First-principles data

am-InGaZnO₄, O atom (bonded to 4 In; 3.46 Å from the defect) at an O vacancy holding one H (charge -1; as H on metal; the missing O was bonded to 1 In, 1 Ga and 2 Zn; nearest metals Ga at 2.0 Å, In at 2.1 Å, Zn at 2.3 Å, Zn at 2.4 Å and In at 3.6 Å) by r²SCAN (remark: such values missed their lab check; a learned potential made the glass; it may ionize in a larger cell; metals trap two of the electrons, and in HSE06 such forms are almost never as stable as charge +1; the sign means little, as η is near 1) → oxygen-17 quadrupolar coupling C_Q -1.82 MHz, EFG asymmetry parameter η 0.94